crystal & symmetry & system & functional & remark & result \\
\hline
Al2 Ge2 La1 & I4/mmm & - & PET-MAD-S 1.6 (machine-learned potential) & - & heat of formation -0.5 eV/atom \\
InGaS2 & I4/mcm & - & r²SCAN & - & a 7.891 angstrom; c-axis lattice parameter 5.910 angstrom; crystal density 4.489 g/cm3; mean nearest-neighbour (NN) spacing 2.452 angstrom; mean In–neighbor distance (6 nearest neighbors) 2.972 angstrom \\
Pb4Sn2SeSTe4 & C2 & - & PBE0 & - & calculated Eg 1.2 eV \\
Mg-Pd compound MgPd5 & Cmmm & pressure: 4.5 GPa & HSE & - & calculated Eg 0.0 eV \\
CaTiNiAs2 & I-4m2 & - & r²SCAN & - & heat of formation -1.0 eV/atom \\
strontium gallium hydride SrGa2H6 & R3m & constrained to the RaGa2H6 lattice & r2SCAN+D3(BJ) & - & mean nearest-neighbour (NN) spacing 1.762 angstrom; ⟨d⟩ from the Sr site to its 18 NNs 3.261 angstrom \\
Cu2 Ge1 Mg1 Se1 Te3 & Cm & - & WC & doubtful: the gap is so narrow that the bands may be crossed or inverted & calculated Eg 0.1 eV \\
Al3 As1 In1 N2 P1 & Cm & - & PET-OMat-S (machine-learned potential) & - & volume 17 Å³/atom \\
magnesium yttrium scandium oxide MgYSc2O & P4/mmm & - & GGA-PBEsol & without LO-TO splitting & top zone-centre optical mode 413 cm⁻¹ \\
scandium silver copper boride Sc2Ag4Cu2B & I4/mmm & constrained to the Sc2Rh4Cu2B lattice & MS1 & - & calculated Eg 0.0 eV \\
Cd-Sc-Zn compound Cd2ScZn & F-43m & - & r²SCAN & - & volume 19 Å³/atom \\
lanthanum zinc aluminum germanide LaZn2AlGe & Imm2 & - & LDA & - & heat of formation -0.5 eV/atom \\
zirconium oxide Zr3O & R-3c & constrained to the Zr3N lattice & HSE & - & electronic density of states near the Fermi level (within about 0.2 eV) 0.258 states/eV per atom \\
YZrAs & P4/nmm & - & HSE & - & elastic modulus C33 195.7 GPa; elastic modulus C44 64.50 GPa; Poisson's ratio (Voigt–Reuss–Hill average) 0.258; polycrystalline longitudinal elastic wave velocity vl 5.258 km s⁻¹; polycrystalline shear wave velocity 3.002 km s⁻¹; Debye temperature from elastic wave velocities 353.4 K \\
Cd5MgSSe5 & R3 & - & GGA-PBEsol & - & lowest Γ-point phonon frequency excluding acoustic modes (imaginary reported as negative) 35.24 cm⁻¹ \\
SnHf2SiO8 & Immm & - & HSE & - & volume 11 Å³/atom \\